First-principles data

## lutetium tungsten oxide Lu₆WO₁₂ (#148), F dopant on an O site, Wyckoff position 18f (0.03, 0.22, 0.4), at the chemical potential limit most favorable to the defect
r2SCAN with HSE06 band edges results
formation energy with Fermi level in mid gap: -0.64 eV

## olivine-type magnesium thioaluminate
r²SCAN results
nearest neighbours (Al–S): 2.23 Å
nearest neighbours (Mg–S): 2.58 Å

## yttrium monoaluminate (#62), vacancy-mediated Y self-diffusion, ion charge: 3, path: the easiest
HSE06 on a learned potential's paths results
migration barrier: 3.98 eV

## (001) CuGeSiP₃ surface (#8), half a layer of Cu termination above P
r²SCAN results
work function: 4.66 eV

## calcium silver oxide CaAg₂O₄ (#88), Ni dopant on a Ca site
HSE results
transition level above valence band (+1/0): 0.47 eV
transition level below conduction band (+1/0): 2.01 eV

## alpha-quartz germanium oxide, complex of a Hf dopant on a Ge site and an Al dopant on a Ge site
r²SCAN results
binding energy (positive if they attract) (Al_Ge(0) + Hf_Ge(0) → Al_Ge–Hf_Ge(0)): 0.04 eV
binding energy (positive if they attract) (Al_Ge(-1) + Hf_Ge(0) → Al_Ge–Hf_Ge(-1)): -0.11 eV

## cobalt platinum fluoride CoPtF₆ (#148), (011̄2) surface, F termination above 2 F, from the bulk band edges
r2SCAN+U results
electron affinity: 6.11 eV

## Zn₄P₆N₁₂S (#217), Al dopant on a Zn site
r2SCAN with HSE06 band edges results
transition level above valence band (+1/0): 4.97 eV
transition level below conduction band (+1/0): 0.85 eV
transition level above valence band (0/-1): 5.05 eV
transition level below conduction band (0/-1): 0.78 eV

## Nb9Ni4Ge (I4/mcm), (101) surface, ending in half a plane of Nb over half a plane of Ni, 2 Nb, Ni, Nb, Nb, NbGe, Nb, Nb, Ni, 2 Nb, 2 Ni, 2 Nb and Ni
r²SCAN results
work function: 4.03 eV

## (101) NbP₂S₈ surface (#118), half a layer of S termination above S, from the bulk band edges
r²SCAN results
electron affinity: 4.24 eV

## alpha-tin(II) oxide (#129), complex of a Sn monovacancy and a N dopant on an O site
HSE results
transition level above valence band (-1/-3): 0.18 eV
transition level below conduction band (-1/-3): 0.44 eV

## Y5Ge3 (P63/mcm), dilute Rh solute
r²SCAN results
remark: it replaces Ge
heat of solution at saturation: 0.60 eV
change of volume: -2.8 Å³ per solute atom

## aluminum vanadium molybdenum oxide AlVMoO₇ (#62), (010) surface, half a layer of O termination above half a layer of O, AlVMoO₃, 2 O, 2 O and AlVMoO₃, from the bulk band edges
r²SCAN results
electron affinity: 6.25 eV

## Pb₀.₃₇₅Ge₀.₆₂₅Se (#62), random alloy
HSE results
gaps to the conduction edge at other points (near k = (0, 0.31, 0.23)): 1.54 eV
gaps to the conduction edge at other points (zone-boundary point k = (0, 0.5, 0)): 1.73 eV

## titanium molybdenum nitride Ti₇MoN₈ (#225), neutral Mo monovacancy, Mo-rich regime
r²SCAN results
remark: Another defect let the crystal relax to a form that is 3 meV per atom lower, so the crystal may be unstable, though in a metal so small a gain may come from the sampling of k-points
unrelaxed formation energy: 0.26 eV
change of net moment: 0.0 μB

## bismuth tellurium iodide (#11), F dopant on a Te site
HSE results
transition level above valence band (+1/-1): 1.20 eV
transition level below conduction band (+1/-1): 0.53 eV